| Crystal | Symmetry | Theory | Result |
|---|---|---|---|
| CaSc$_{2}$Cu$_{4}$Si$_{4}$ | Immm | r²SCAN | electrons per atom (filled shells, Sc 3d) 2.0; band centre from the Fermi level (filled shells, Sc 3d) -2.26 eV; electrons per atom (filled shells, Cu 3d) 9.7; band centre from the Fermi level (filled shells, Cu 3d) -3.59 eV; electrons per atom (filled shells, Si 3p) 3.5; band centre from the Fermi level (filled shells, Si 3p) -3.04 eV |
| Ba$_{5}$IrSb$_{2}$ | Pnma | r2SCAN+rVV10 | electrons per atom (filled shells, Ba 5p) 6.0; band centre from the Fermi level (filled shells, Ba 5p) -14.06 eV; electrons per atom (filled shells, Ir 5d) 8.8; band centre from the Fermi level (filled shells, Ir 5d) -2.01 eV; electrons per atom (filled shells, Sb 5s) 1.8; band centre from the Fermi level (filled shells, Sb 5s) -8.55 eV |
| La$_{2}$PdGa$_{10}$ | I4/mmm | r²SCAN | electrons per atom (filled shells, La 5d) 2.1; band centre from the Fermi level (filled shells, La 5d) -2.85 eV; electrons per atom (filled shells, La 4f) 0.2; band centre from the Fermi level (filled shells, La 4f) -1.45 eV; electrons per atom (filled shells, Pd 4d) 9.2; band centre from the Fermi level (filled shells, Pd 4d) -4.07 eV |
| TaNiIrPt | I-4m2 | r²SCAN | electrons per atom (filled shells, Ta 5d) 3.9; band centre from the Fermi level (filled shells, Ta 5d) -3.47 eV; electrons per atom (filled shells, Ni 3d) 8.8; band centre from the Fermi level (filled shells, Ni 3d) -1.64 eV; electrons per atom (filled shells, Ir 5d) 8.0; band centre from the Fermi level (filled shells, Ir 5d) -3.22 eV |
| Ca4Pd3 | C2/m | r²SCAN | electrons per atom (filled shells, Pd 4d) 9.7; band centre from the Fermi level (filled shells, Pd 4d) -2.87 eV |
| Y$_{3}$ScSb$_{2}$ | Immm | r2SCAN+rVV10 | electrons per atom (filled shells, Y 4d) 2.2; band centre from the Fermi level (filled shells, Y 4d) -1.88 eV; electrons per atom (filled shells, Sc 3d) 1.9; band centre from the Fermi level (filled shells, Sc 3d) -1.26 eV; electrons per atom (filled shells, Sb 5s) 1.5; band centre from the Fermi level (filled shells, Sb 5s) -9.98 eV |
| GeS | R3m | r2SCAN+rVV10 | electrons per atom (filled shells, Ge 4s) 1.9; band centre from the valence band top (filled shells, Ge 4s) -7.15 eV; electrons per atom (filled shells, Ge 4p) 1.9; electrons per atom (filled shells, S 3p) 4.4; band centre from the valence band top (filled shells, S 3p) -4.15 eV |
| Zn$_{2}$GeF$_{6}$ | P$\bar{3}$1m | r²SCAN | electrons per atom (filled shells, F 2p) 5.7; band centre from the valence band top (filled shells, F 2p) -4.14 eV |
| TaCoP | P2$_{1}$/m | r²SCAN | electrons per atom (filled shells, Ta 5d) 4.3; band centre from the Fermi level (filled shells, Ta 5d) -3.78 eV; electrons per atom (filled shells, Co 3d) 8.0; band centre from the Fermi level (filled shells, Co 3d) -2.44 eV; electrons per atom (filled shells, P 3p) 3.6; band centre from the Fermi level (filled shells, P 3p) -6.14 eV |
| Y$_{11}$Ag$_{4}$In$_{9}$ | Cmmm | r²SCAN | electrons per atom (filled shells, In 5p) 2.4; band centre from the Fermi level (filled shells, In 5p) -2.18 eV |
| SrSn2 | P-3m1 | r²SCAN | electrons per atom (filled shells, Sn 5s) 1.5; band centre from the Fermi level (filled shells, Sn 5s) -7.96 eV; electrons per atom (filled shells, Sn 5p) 3.1; band centre from the Fermi level (filled shells, Sn 5p) -3.02 eV |
| Sc$_{6}$AlP$_{2}$Se$_{3}$ | C2/m | r²SCAN | electrons per atom (filled shells, Se 4p) 4.8; band centre from the Fermi level (filled shells, Se 4p) -4.60 eV |
| La$_{2}$MgPdO$_{6}$ | R$\bar{3}$ | r²SCAN | electrons per atom (filled shells, O 2p) 4.9; band centre from the valence band top (filled shells, O 2p) -2.30 eV |
| LaNiIr | Imma | r²SCAN | electrons per atom (filled shells, La 5d) 2.4; band centre from the Fermi level (filled shells, La 5d) -3.04 eV; electrons per atom (filled shells, La 4f) 0.3; band centre from the Fermi level (filled shells, La 4f) -2.09 eV; electrons per atom (filled shells, Ni 3d) 8.8; band centre from the Fermi level (filled shells, Ni 3d) -1.78 eV |
| TlGeClF$_{6}$ | P1 | r²SCAN | electrons per atom (filled shells, Ge 4p) 0.7; band centre from the valence band top (filled shells, Ge 4p) -4.45 eV; electrons per atom (filled shells, Cl 3p) 5.2; band centre from the valence band top (filled shells, Cl 3p) -0.80 eV; electrons per atom (filled shells, F 2p) 5.6; band centre from the valence band top (filled shells, F 2p) -2.54 eV |
| YCrTiO5 | Pbam | r2SCAN+U | electrons per atom (filled shells, O 2p) 4.9; band centre from the valence band top (filled shells, O 2p) -3.38 eV |